Crystal, Space group, System, Method, Result
"C-terminated 3C-SiC(111) with 1/3 ML each of F, NC and P under +3% strain", -, -, DFT-PBEsol, grafting energy 0.607 eV per site
LiLa2VO6, R-3, (11-20) facet, DFT (r2SCAN), surface energy 0.85 J/m²